silicon (001) (clean, 2x1 reconstruction), gain peak (mostly the Si-H stretch of SiH2 bonded to Cl and Si; the higher in wavenumber of 2 such) in the infrared difference spectrum (after less before, reacting groups only, field normal to the surface, 20 cm-1 line width) of the step SiH3Cl(g) → SiH2Cl* + H* (at the two atoms of one dimer (bare Si and bare Si)), A_cell = 2.4 nm² by r2SCAN+rVV10 (remark: not checked against measurements; this method's intensities are noisy on Si and Ge, and weak ones by twofold or more; the product may have lower forms) => infrared intensity gained (per cell, as that of one line of the same height) 31 km/mol
α-cristobalite SiO2(101) with 4.9 single silanols per nm², gain peak (mostly the O-H stretch of OH bonded to Hf and Si) in the infrared difference spectrum (after less before, reacting groups only, field normal to the surface, 20 cm-1 line width) of the step O-H* + Hf(OMe)4 → O-Hf(OMe)3* + MeOH, 1.6 nm² cell by r2SCAN+rVV10 (remark: not checked against measurements; the product may have lower forms) => infrared intensity gained (per cell, as that of one line of the same height) 10 km/mol